Simulation summary

## Al (space group Fm-3m), Cu-F pair (Cu on Al's site and F off-centre on a vacant Al site), 108-site supercell, 4.26 Å apart, on lattice sites 2.82 Å apart, sharing no host neighbours, F beside 3 Al
DFT (r2SCAN) results
closest F-Al contact: 1.94 Å
distance of the fluorine atom from its nominal lattice position: 1.56 Å

## Mo-terminated A15 Mo3Al(001) / 8.2 F atoms per nm² / AlMo2-terminated A15 Mo3Al(001) junction, listed from the bottom up, close-packed rows parallel
DFT (r2SCAN) results
remark: an idealized interface; a lower structure may exist
min. F-Al interatomic distance, d_min: 1.77 Å
min. F-Mo interatomic distance, d_min: 2.11 Å